Within HISS + one-dimensional multiphonon theory with HSE06 coupling, V_Si in zincblende Si0.5Ge0.5 (ordered-alloy cell, spin magnetization 2 μB with defect charge 0 and 3 μB with defect charge -1, defect charge 0 taken in a metastable atomic arrangement) (remark: the spin is unsure; from an extrapolated curve; other routes probably dominate; such values missed their lab check badly, and real capture can be far faster) is found to have a direct multiphonon-emission cross section for valence-band hole capture at 300 K, q = -1 of 4.5e-18 cm².
Within HISS + one-dimensional multiphonon theory with HSE06 coupling, a Tc-for-Hf substitution in monoclinic HfO2 in P2_1/c (spin-polarized, total moment 2 μB at charge state -1 and 1 μB at charge state -2) (remark: such values missed their lab check badly, and real capture can be far faster) is found to have a σ_n (direct multiphonon, 300 K, q = -1) of 1.8e-17 cm².